DFT-r2SCAN gives brittle cleavage parallel to the (010) crystallographic plane of monoclinic gallium(III) oxide (Ga2O3) (C2/m, No. 12) (β-gallia type with a > c > b and β = 104°, separated between planes 1.52 Å apart, Ga and O outermost on each cleaved face) (remark: not checked against measurements) an unrelaxed work of separation (both surfaces combined) of 5.01 J m-2, a critical cleavage stress σc for rigid separation of 39.5 GPa, an opening δ at σ_max of 0.45 Å and an unrelaxed cleavage energy per broken bond of 1.81 eV.